DFT results

Compound, Symmetry, Method, Total magnetic moment per atom [μB per atom]
LiUBrF4, C2/m, r2SCAN+U, 0.00